First-principles data

[r2SCAN+rVV10] CF₄ adsorption complex on hydroxylated m-HfO₂(-111) (2.3 terminal OH/nm², 2.3 bridging OH/nm², 2.3 H₂O/nm²), adsorbed without dissociation, 0.76/nm²: E_def(surface) = 0.01 eV, ΔE_def of the adsorbate = 0.02 eV, interaction energy (E_int) of the distorted fragments, adsorbate and surface = -0.37 eV, nonlocal vdW term of the adsorption energy = -0.23 eV, change in zero-point energy upon adsorption = 0.01 eV, highest harmonic ν̃ of the adsorbate = 1274 cm⁻¹
[r2SCAN+rVV10] benzaldehyde adsorbed on amorphous SiO2 with 4.1 Si-CH3 per nm², adsorbed without dissociation, 0.69/nm² (remark: one small patch, and a learned potential made the glass; at best metastable, as a reacted form is lower in r2SCAN+rVV10): E_def(surface) = 0.08 eV, ΔE_def of the adsorbate = 0.00 eV, interaction energy (E_int) of the distorted fragments, adsorbate and surface = -0.83 eV, nonlocal vdW term of the adsorption energy = -0.54 eV
[r2SCAN+rVV10] SiMe3(OMe) adsorbed on TiN(111), with a full layer of O in the places of the next N, adsorbed without dissociation, 1.08/nm² (remark: an idealized termination; a bond of the surface opens): E_def(surface) = 1.42 eV, ΔE_def of the adsorbate = 0.25 eV, interaction energy (E_int) of the distorted fragments, adsorbate and surface = -2.53 eV, nonlocal vdW term of the adsorption energy = -0.35 eV
[r2SCAN+rVV10] CoCp2 adsorbed on fluorinated α-Al2O3(0001), with 15.3 bridging F per nm², coverage 0.73 per nm², intact: E_def(surface) = 0.00 eV, ΔE_def of the adsorbate = 0.00 eV, interaction energy (E_int) of the distorted fragments, adsorbate and surface = -0.40 eV, nonlocal vdW term of the adsorption energy = -0.33 eV
[r2SCAN+rVV10] SiH₂Cl₂ on the 2×1 Si(100) surface, each dimer half OH- and half H-terminated, with the OH ends all on one side of the row, adsorbed without dissociation, 0.85/nm²: E_def(surface) = 0.04 eV, ΔE_def of the adsorbate = 0.03 eV, interaction energy (E_int) of the distorted fragments, adsorbate and surface = -0.53 eV, nonlocal vdW term of the adsorption energy = -0.23 eV, change in zero-point energy upon adsorption = 0.03 eV, highest harmonic ν̃ of the adsorbate = 2302 cm⁻¹